First-principles data

At the BEEF-vdW on rev-vdW-DF2 geometries level, an ordered monolayer of the carboxylic acid C12H25NO2 (R-COOH → RCOO* + ½ H2, R = 11-aminoundecyl) on clean nickel (111) surface (4.81 molecules/nm², 1 per cell) (remark: this kind of calculation missed its lab check; such changes were mostly too negative) shows a work function difference (coated minus uncoated) of -2.18 eV.
At the r²SCAN+rVV10 on rev-vdW-DF2 geometries level, an ordered monolayer of the thiol C6H5F9S (R-SH → RS* + H*, R = 1H,1H,2H,2H-perfluorohexyl, H* on a surface anion) on clean AlN(10-10) (2.16 molecules/nm², 1 per cell) (remark: this kind of calculation missed its lab check; such changes were mostly too negative) shows a change in work function after coating, taken as the vacuum-level step with band bending neglected of -0.16 eV.
According to r²SCAN+rVV10 on rev-vdW-DF2 geometries, an ordered monolayer of the carboxylic acid C7H5F9O2 (R-COOH → RCOO* + ½ H2, R = 1H,1H,2H,2H-perfluorohexyl) on clean NiAl(110) (2.89 molecules/nm², 1 per cell) (remark: this kind of calculation missed its lab check; such changes were mostly too negative) has a work function difference (coated minus uncoated) of -0.02 eV.
At the optB88-vdW on rev-vdW-DF2 geometries level, an ordered monolayer of the thiol C2H6S (R-SH → RS* + ½ H2, R = ethyl) on clean platinum (111) surface (4.28 molecules/nm², 2 per cell) (remark: this kind of calculation missed its lab check; such changes were mostly too negative; noisy by about 0.05 eV) shows a work function difference (coated minus uncoated) of -2.23 eV.
At the BEEF-vdW on rev-vdW-DF2 geometries level, an ordered monolayer of the carboxylic acid C13H23F3O2 (R-COOH → RCOO* + ½ H2, R = 12,12,12-trifluorododecyl) on clean TiN(100) (3.2 molecules/nm², 2 per cell) (remark: this kind of calculation missed its lab check; such changes were mostly too negative) shows a work function difference (coated minus uncoated) of 0.99 eV.
According to rev-vdW-DF2, an ordered monolayer of the alcohol C10H5F17O (R-OH → RO* + ½ H2, R = 1H,1H,2H,2H-perfluorodecyl) on clean tantalum (110) surface (3.72 molecules/nm², 2 per cell) (remark: this kind of calculation missed its lab check; such changes were mostly too negative) has a work function difference (coated minus uncoated) of -0.11 eV.
At the optB88-vdW on rev-vdW-DF2 geometries level, an ordered monolayer of C6H6O (R-OH → RO* + ½ H2, R = phenyl) on clean iridium (111) surface (5.24 molecules/nm², 2 per cell) (remark: this kind of calculation missed its lab check; such changes were mostly too negative; noisy by about 0.05 eV) shows a work function difference (coated minus uncoated) of -1.49 eV.
According to rev-vdW-DF2, an ordered monolayer of the carboxylic acid C12H25NO2 (R-COOH → RCOO* + ½ H2, R = 11-aminoundecyl) on clean ruthenium (0001) surface (4.54 molecules/nm², 2 per cell) (remark: this kind of calculation missed its lab check; such changes were mostly too negative) has a work function difference (coated minus uncoated) of -2.45 eV.
According to BEEF-vdW on rev-vdW-DF2 geometries, an ordered monolayer of the thiol C8H18S (R-SH → RS* + ½ H2, R = octyl) on bare ZrN(100) (3.82 molecules per nm², 2 per cell) (remark: this kind of calculation missed its lab check; such changes were mostly too negative) has a work function difference (coated minus uncoated) of 1.01 eV.
According to r²SCAN+rVV10 on rev-vdW-DF2 geometries, an ordered monolayer of the phosphonic acid C6H2F5O3P (R-PO(OH)2 → RPO3H* + ½ H2, R = pentafluorophenyl) on bare Cu(100) (3.16 molecules per nm², 2 per cell) (remark: this kind of calculation missed its lab check; such changes were mostly too negative) has a work function difference (coated minus uncoated) of -0.14 eV.
According to BEEF-vdW on rev-vdW-DF2 geometries, an ordered monolayer of the thiol C2H6S (R-SH → RS* + ½ H2, R = ethyl) on clean rhodium (111) surface (4.02 molecules/nm², 1 per cell) (remark: this kind of calculation missed its lab check; such changes were mostly too negative) has a work function difference (coated minus uncoated) of -1.41 eV.
According to BEEF-vdW on rev-vdW-DF2 geometries, an ordered monolayer of the phosphonic acid C18H39O3P (R-PO(OH)2 → RPO3H* + H*, R = octadecyl, H* on a surface anion) on clean RuO2(110) (2.55 molecules/nm², 1 per cell) (remark: this kind of calculation missed its lab check; r2SCAN+rVV10's magnetism here may be an artefact; such changes were mostly too negative; without spin, though the layer may be magnetic) has a work function difference (coated minus uncoated) of -0.62 eV.
At the BEEF-vdW on rev-vdW-DF2 geometries level, an ordered monolayer of the carboxylic acid C13H26O2 (R-COOH → RCOO* + H*, R = dodecyl, H* on a surface anion) on bare SnO2(110) in the rutile structure (2.33 molecules/nm², 1 per cell) (remark: this kind of calculation missed its lab check; sensitive to the slab's thickness; such changes were mostly too negative) shows a change in work function after coating, taken as the vacuum-level step with band bending neglected of -1.90 eV.
At the optB88-vdW on rev-vdW-DF2 geometries level, an ordered monolayer of the thiol C18H38S (R-SH → RS* + ½ H2, R = octadecyl) on clean TiC(100) (4.29 molecules/nm², 2 per cell) (remark: this kind of calculation missed its lab check; such changes were mostly too negative; noisy by about 0.05 eV) shows a work function difference (coated minus uncoated) of -1.85 eV.
At the BEEF-vdW on rev-vdW-DF2 geometries level, an ordered monolayer of the carboxylic acid C13H23F3O2 (R-COOH → RCOO* + ½ H2, R = 12,12,12-trifluorododecyl) on clean aluminum (111) surface (3.63 molecules/nm², 1 per cell) (remark: this kind of calculation missed its lab check; such changes were mostly too negative; a thicker slab binds a little more weakly) shows a work function difference (coated minus uncoated) of -0.28 eV.
According to optB88-vdW on rev-vdW-DF2 geometries, an ordered monolayer of the phosphonic acid C18H39O3P (R-PO(OH)2 → RPO3H* + H*, R = octadecyl, H* on a surface anion) on bare tetragonal SrTiO3(001), TiO2-ended (3.3 molecules per nm², 1 per cell) (remark: this kind of calculation missed its lab check; such changes were mostly too negative) has a change in work function after coating, taken as the vacuum-level step with band bending neglected of -0.88 eV.
At the optB88-vdW on rev-vdW-DF2 geometries level, an ordered monolayer of the aminosilane C16H21NSi (O-H* + R-SiMe2(NMe2) → O-SiMe2R* + HNMe2, R = biphenyl-4-yl) on OH-terminated 4H-SiC(0001), one OH per outermost Si atom (2.04 molecules/nm², 1 per cell) (remark: this kind of calculation missed its lab check; on the hexagonally stacked one of this polytype's two terraces; such changes were mostly too negative; the uncoated slab has two close forms, which differ in work function; the reference surface relaxed to a lower form) shows a change in work function after coating, taken as the vacuum-level step with band bending neglected of -0.48 eV.
At the optB88-vdW on rev-vdW-DF2 geometries level, an ordered monolayer of the carboxylic acid C3H6O2 (R-COOH → RCOO* + ½ H2, R = ethyl) on bare Au(111) (5.49 molecules per nm², 2 per cell) (remark: this kind of calculation missed its lab check; such changes were mostly too negative; noisy by about 0.05 eV; without the herringbone reconstruction) shows a work function difference (coated minus uncoated) of -0.82 eV.
At the optB88-vdW on rev-vdW-DF2 geometries level, an ordered monolayer of the carboxylic acid C7H5F9O2 (R-COOH → RCOO* + H*, R = 1H,1H,2H,2H-perfluorohexyl, H* on a surface anion) on clean GaN(10-10) (2.03 molecules/nm², 1 per cell) (remark: this kind of calculation missed its lab check; such changes were mostly too negative) shows a change in work function after coating, taken as the vacuum-level step with band bending neglected of -0.08 eV.
According to BEEF-vdW on rev-vdW-DF2 geometries, an ordered monolayer of the carboxylic acid C13H10O2 (R-COOH → RCOO* + ½ H2, R = biphenyl-4-yl) on clean silver (111) surface (3.47 molecules/nm², 1 per cell) (remark: this kind of calculation missed its lab check; such changes were mostly too negative) has a work function difference (coated minus uncoated) of -0.18 eV.
At the BEEF-vdW on rev-vdW-DF2 geometries level, an ordered monolayer of the thiol C10H5F17S (R-SH → RS* + ½ H2, R = 1H,1H,2H,2H-perfluorodecyl) on bare θ-TaN(0001), ending in Ta (3.36 molecules per nm², 1 per cell) (remark: this kind of calculation missed its lab check; such changes were mostly too negative) shows a work function difference (coated minus uncoated) of -0.47 eV.
According to BEEF-vdW on rev-vdW-DF2 geometries, an ordered monolayer of the alcohol C10H5F17O (R-OH → RO* + H*, R = 1H,1H,2H,2H-perfluorodecyl, H* on a surface anion) on adsorbate-free anatase TiO2(101) (3.45 molecules/nm², 2 per cell) (remark: this kind of calculation missed its lab check; such changes were mostly too negative; protons moved, so the layer isn't quite the equation's product) has a change in work function after coating, taken as the vacuum-level step with band bending neglected of -0.80 eV.
According to rev-vdW-DF2, an ordered monolayer of the carboxylic acid C9H18O2 (R-COOH → RCOO* + H*, R = octyl, H* on a surface anion) on bare rutile GeO2(110) (4.2 molecules per nm², 3 per cell) (remark: this kind of calculation missed its lab check; sensitive to the slab's thickness; such changes were mostly too negative; protons moved, so the layer isn't quite the equation's product) has a change in work function after coating, taken as the vacuum-level step with band bending neglected of -2.49 eV.
At the optB88-vdW on rev-vdW-DF2 geometries level, an ordered monolayer of the carboxylic acid C7H6O2 (R-COOH → RCOO* + H*, R = phenyl, H* on a surface anion) on clean MgO(100) (3.79 molecules/nm², 2 per cell) (remark: this kind of calculation missed its lab check; such changes were mostly too negative) shows a change in work function after coating, taken as the vacuum-level step with band bending neglected of 0.31 eV.